DFT results

| Compound | Symmetry | Method | Result |
|---|---|---|---|
| H | P63/mmc, No. 194 | r²SCAN+rVV10 | electron eff. mass (ab plane) 1.1 mₑ; m_e* along c 0.51 mₑ |
| nickel vanadium oxide (NiV2O6) | C2/m, No. 12 | r²SCAN+U | electron effective mass along b 2.1 mₑ; conduction-band effective mass at 8° from the a axis 11 mₑ; electron effective mass m_e* at 8° from the (001) normal 41 mₑ |